Simulation summary

[PW91] Cu1 Nb1 [P6_3/mmc]: volume = 17 Å³/atom
[DFT (PBEsol)] Hf1 O6 Sr2 Ti1 [P4/mmm], biaxial ε_∥ = +1.5%, (001) plane: volume = 13 Å³/atom